Simulation summary

CrHfTe4 in P2/m; r2SCAN+rVV10; spontaneous magnetization 0.18 T; degree of spin polarisation at the Fermi energy 36 %
Co3PdSb12 in R-3; r2SCAN; spontaneous magnetization 0.025 T; degree of spin polarisation at the Fermi energy 43 %
Na2CrH2F8 in C2/m; r2SCAN+U; spontaneous magnetization 0.17 T
monoclinic UZnKTe3 in No. 11; r2SCAN+rVV10; spontaneous magnetization 0.17 T
triclinic CrMgLi2F6 in No. 1; r2SCAN+U; spontaneous magnetization 0.44 T
rhombohedral Sn2VNb4 in No. 166; r2SCAN; spontaneous magnetization 0.12 T; degree of spin polarisation at the Fermi energy 38 %
hexagonal GaCr3C2 in No. 194; r2SCAN; spontaneous magnetization 0.41 T; degree of spin polarisation at the Fermi energy -13 %
orthorhombic Ni9La2Ge in No. 65; r2SCAN; spontaneous magnetization 0.10 T; degree of spin polarisation at the Fermi energy -52 %
Fe4Al2C in I41/amd; r2SCAN; spontaneous magnetization 0.29 T; degree of spin polarisation at the Fermi energy 22 %
Cs3Na2LaBr9 in P-3m1; r2SCAN+rVV10; spontaneous magnetization 0.021 T; degree of spin polarisation at the Fermi energy -76 %
La6Ge2Bi in Immm; r2SCAN; spontaneous magnetization 0.12 T; degree of spin polarisation at the Fermi energy 33 %
Tl2HgPuCl6 in R3; r2SCAN+U; spontaneous magnetization 0.12 T